[r²SCAN, from the Fermi surface] K₄MgGa₅ in Imm2: mean free-carrier plasma frequency ωpl = 1.43 eV